DFT results

Task: estimate the vdW-DF-cx result for KSrHfBiO₆ (F-43m).
Answer: V/N 14.4 Å^3/atom